Calculated properties

Crystal, Space group, Case, Theory, Remark, Result
CrSe2, R3m, -, r²SCAN with spin–orbit coupling, -, MAE per unit volume -1.44 MJ/m³; E_MAE -0.55 meV per magnetic atom
EuVO4, I41/amd, based on the r2SCAN crystal structure, CAM-B3LYP, -, calculated VBM–CBM gap 6.95 eV
BaAg2CrS4, I222, -, r²SCAN with spin–orbit coupling, -, MAE per unit volume 0.044 MJ/m³; E_MAE 0.052 meV per magnetic atom
K4Be3O5, C2/c, holes, HSE06 with spin–orbit coupling, "The holes are so heavy that they may hop rather than move in bands, which the calculation assumes", (PF/τ)_max (600 K) 8.6 ×10¹⁰ W/(m K² s); (PF/τ)_max (900 K) 10 ×10¹⁰ W/(m K² s)
Fe3N, C2221, -, r²SCAN with spin–orbit coupling, -, MAE per unit volume 1.41 MJ/m³; E_MAE 0.12 meV per magnetic atom
Rb2AuI5, I4mm, -, r²SCAN+rVV10 shifted to the HSE06 gap, -, refractive index n (λ = 589 nm) 1.07
V5W4Mn, P4/mmm, -, r2SCAN meta-GGA, -, B/G 3.00
SrS2, I4/mcm, -, r²SCAN with spin–orbit coupling, -, Seebeck tensor component Saa at 900 K without doping -5 uV/K
La3Au2Si3, Cmcm, Mössbauer signal from 197Au nuclei, r2SCAN meta-GGA, -, Au quadrupole splitting 3.99 mm/s; Au-site Vzz 37.5 ×10²¹ V/m²; Au quadrupolar asymmetry parameter ηQ 0.16
K4Ce3InS8, R-3m, -, r²SCAN+rVV10, -, In-site Vzz 0.52 ×10²¹ V/m²; In quadrupolar asymmetry parameter ηQ 0.00; absolute value of eQV_zz/h at the indium nucleus 9.78 MHz; In NQR frequency ν_NQR (highest line) 1.63 MHz
HoIr3B2, P6/mmm, -, r2SCAN meta-GGA, -, Ir-site Vzz 16.7 ×10²¹ V/m²; Ir quadrupolar asymmetry parameter ηQ 0.48; absolute value of eQV_zz/h at the iridium nucleus 329 MHz; Ir NQR frequency ν_NQR (highest line) 171 MHz; B-site Vzz -0.32 ×10²¹ V/m²
MgGeTeO6, P-31c, "Co substitutional on Mg (Co_{Mg}), assuming phase equilibrium with the bulk decomposition products", r²SCAN with HSE06 band edges, -, formation energy at the VBM for charge state +3 -1.77 eV; formation energy at the VBM for charge state +2 -1.75 eV; formation energy at the VBM for charge state +1 -1.13 eV; formation energy at the VBM for charge state 0 0.65 eV
Sr2ZnRhO6, P21/c, -, r2SCAN meta-GGA, -, root mean square displacement (RMSD) of Sr along the crystallographic a axis at 298 K 0.090 Å; rms displacement u_rms of Sr along [010] at T = 298 K 0.093 Å; Sr c-axis RMS displacement at 298 K 0.088 Å; root mean square displacement (RMSD) of Zn along the crystallographic a axis at 298 K 0.076 Å; rms displacement u_rms of Zn along [010] at T = 298 K 0.076 Å; Zn c-axis RMS displacement at 298 K 0.076 Å
BaSn2IF5, Pmma, negative charge carriers (e⁻), HSE06 with spin–orbit coupling, -, (PF/τ)_max (300 K) 16 ×10¹⁰ W/(m K² s); (PF/τ)_max (600 K) 38 ×10¹⁰ W/(m K² s); (PF/τ)_max (900 K) 58 ×10¹⁰ W/(m K² s)
Ag4CdGe2S7, Cc, -, r²SCAN with spin–orbit coupling, "The undoped crystal's own electrons and holes change the coefficient by 10 μV/K or more up to 10¹⁸ per cm³ at 900 K, and the second set's often at heavier doping and lower temperature too. Those values hang on the gap, and on giving electrons and holes the same relaxation time. r2SCAN usually makes a gap too narrow. HSE06 gives these bands a gap of 1.85 eV", undoped Seebeck coefficient at 600 K -836 uV/K
Na2Sb4O7, C2/c, -, r2SCAN meta-GGA, -, hole polaron effective mass 6.7 mₑ